DFT results

Li4CuNBr2 (100) surface in Immm, 5.5 Å thick film by WC (remark: doubtful: it includes the strain energy of another functional's geometry) -> γ_surf 0.93 J/m²
Au8Ga2Sb (110) surface in C2/m, 3.7 Å thick film by DFT (r2SCAN) (remark: doubtful: it includes the strain energy of another functional's geometry) -> γ_surf 0.72 J/m²
Pt2Ni8Ga in C2/m, (110) surface, 6.9 Å film by MACE-MPA-0 (machine-learned potential) -> γ_surf 2.32 J/m²
NbW4Mo5 (110) surface in P4/mmm, 8.9 Å thick film by r²SCAN+SOC -> γ_surf 3.17 J/m²
ZrPdIn2 in P4/mmm, (110) surface, 6.8 Å film by hybrid DFT (HSE06) (remark: doubtful: it includes the strain energy of another functional's geometry) -> γ_surf 1.26 J/m²
Hf3TiBi2P2 in P3m1, (11-20) surface, 9.4 Å film by GAM (remark: doubtful: it includes the strain energy of another functional's geometry) -> γ_surf 1.33 J/m²
BeHgS2 (11-20) surface in R3m, 7.5 Å thick film by hybrid DFT (HSE06) -> γ_surf 0.08 J/m²
HfZr2C3 (10-10) surface in P-3m1, 14.2 Å thick film by TM (remark: doubtful: it includes the strain energy of another functional's geometry) -> γ_surf 4.05 J/m²
In2Te3 (indium sesquitelluride) in R-3c, (10-11) slab, 6.1 Å thick film by hybrid DFT (HSE06) (remark: doubtful: it includes the strain energy of another functional's geometry) -> γ_surf 0.05 J/m²
Nb2RuAl3 (10-10) surface in P63/mmc, 8.9 Å thick film by r²SCAN+SOC (remark: doubtful: it includes the strain energy of another functional's geometry) -> γ_surf 1.87 J/m²
matlockite-type BaFCl (100) surface, 6.5 Å thick film by DFT (PBEsol) -> γ_surf 0.49 J/m²
Ba2Ir3O8 in C2/m, (110) surface, 16.7 Å film by MACE-MPA-0 (machine-learned potential) -> γ_surf 0.73 J/m²
Hf3Zn2 (101) surface in P4/mmm, 9.5 Å thick film by vdW-DF2 (remark: doubtful: it includes the strain energy of another functional's geometry) -> γ_surf 1.46 J/m²
AgCu9 (100) surface in C2/m, 16.2 Å thick film by PET-MAD-S 1.6 (machine-learned potential) -> γ_surf 1.84 J/m²
BaCu4P2 (110) surface in C2/m, 11.4 Å thick film by DFT-LDA -> γ_surf 1.32 J/m²
Pt7Pd2 (0001) surface in P-31m, 13.5 Å thick film by r²SCAN+rVV10 -> γ_surf 1.98 J/m²
MgMnGe (100) surface in P4/nmm, 5.7 Å thick film by r²SCAN+rVV10 (remark: doubtful: it includes the strain energy of another functional's geometry) -> γ_surf 1.43 J/m²
Zr2V3Pt in P63/mmc, (10-10) surface, 13.2 Å film by DFT (r2SCAN) -> γ_surf 2.45 J/m²
RbAlS2 (110) surface in Ama2, 7.8 Å thick film by DFT (PBEsol) -> γ_surf 0.59 J/m²
NaCuF3 in Pnma, (100) surface, 5.6 Å film by DFT-LDA (remark: doubtful: it includes the strain energy of another functional's geometry) -> γ_surf 0.43 J/m²
CaLa2Zn in Immm, (001) surface, 12.3 Å film by HSE03 (remark: doubtful: it includes the strain energy of another functional's geometry) -> γ_surf 0.97 J/m²
LuAgTe2 (100) surface in P-421m, 3.4 Å thick film by DFT (PBEsol) -> γ_surf 0.65 J/m²
Eu2PI (11-20) surface in R-3m, 4.3 Å thick film by hybrid DFT (HSE06) (remark: doubtful: it includes the strain energy of another functional's geometry) -> γ_surf 0.56 J/m²
LiVSe2 (11-20) surface in R3m, 16.8 Å thick film by DFT (PBEsol) -> γ_surf 0.95 J/m²